Computed values

Formula & Symmetry & System & Functional & Result \\
\hline
In3GaP3As & Cm & -1.2% biaxial strain in the (001) plane & evGW@r2SCAN & theoretical E_gap 1.3 eV \\
ordered Na₂AuP₀.₅Sb₀.₅ & #38 & - & DFT (LDA) & volume 22 Å³/atom \\
TiCu₂ intermetallic & #63 & - & MACE-MPA-0 (machine-learned potential) & ΔE_f -0.1 eV atom⁻¹ \\
ordered RbHg₀.₅Zn₀.₅F₃ & #225 & - & PET-MAD-S 1.6 (machine-learned potential) & VRH shear modulus G 23.60 GPa; Young's modulus (Voigt–Reuss–Hill average) 63.50 GPa; second-order elastic constant C11 110.8 GPa; second-order elastic constant C12 47.43 GPa; second-order elastic constant C44 19.35 GPa; ν_VRH 0.346 \\